Simulation summary

[PET-OMat-S+D3(BJ) (machine-learned potential)] Ga₄In₄Se₅Te₃ in No. 6, neutral Te-on-Se antisite defect (TeSe) (site 2 of 5), 32-atom cell, μi = μi(pure element): formation enthalpy = 0.45 eV
[r2SCAN meta-GGA] Cr5Te6Se2 in C2/m, neutral Te-on-Cr antisite (next to 2 Se and 4 Te), 26-atom cell, from the pure elements: formation enthalpy = 2.28 eV
[rVV10] SnPt2S2Se4 in C2/m, neutral Pt-on-Se antisite (next to 3 Pt), 27-atom cell, from the pure elements: formation enthalpy = 1.19 eV
[PET-MAD-S 1.6 (machine-learned potential)] BaYIn2 in P4/mmm, neutral In vacancy, 32-atom cell, from the pure elements: formation enthalpy = 1.48 eV
[r2SCAN meta-GGA] Au₂Hf in No. 139, neutral Hf vacancy (VHf), 27-atom supercell, Hf-rich conditions: formation enthalpy = 1.30 eV
[DFT (PBEsol)] Pd₂FeO₆, neutral Pd-on-Fe antisite defect (PdFe) in a sheet, 36-atom cell, μi = μi(pure element) (remark: doubtful): formation enthalpy = 2.16 eV
[optPBE-vdW] Cu₃Hf₅ in No. 123, neutral Hf-on-Cu antisite defect (HfCu) (13-fold site), 32-atom supercell, Hf-rich conditions (remark: doubtful: it includes the strain energy of another functional's geometry): formation enthalpy = 1.24 eV
[r2SCAN meta-GGA] MgCr3Fe2O8 in R3m, neutral Fe vacancy (4-fold site), 28-atom cell, from the pure elements (remark: doubtful: the reference from which the result counts may be unsound): formation enthalpy = 2.24 eV
[SCAN+rVV10] ZnFr₂F₅ in No. 123, neutral F vacancy (VF) (5-fold site), 32-atom cell, μi = μi(pure element) (remark: doubtful: it includes the strain energy of another functional's geometry): formation enthalpy = 0.61 eV
[PET-OMat-S (machine-learned potential)] ordered Ga₀.₄Al₀.₆ in No. 166, neutral Al vacancy (VAl) (next to 9 Al and 3 Ga), 65-atom supercell, Al-rich conditions: formation enthalpy = 0.41 eV
[PET-OMAD-S (machine-learned potential)] Ga₃Zn₃Mg₁₀ in No. 189, neutral Zn vacancy (VZn), 32-atom cell, μi = μi(pure element): formation enthalpy = 0.42 eV
[r²SCAN-L] Ga₃In₃P₂As₄ in No. 1, neutral As vacancy (VAs) (site 3 of 4), 24-atom cell, μi = μi(pure element) (remark: doubtful: it includes the strain energy of another functional's geometry): formation enthalpy = 2.09 eV